Calculated properties

Na3 Nb1 S2 Se2 (space group Cmm2) was studied in PBEsol, where its elastic Debye temperature θ_D equals 129.2 K.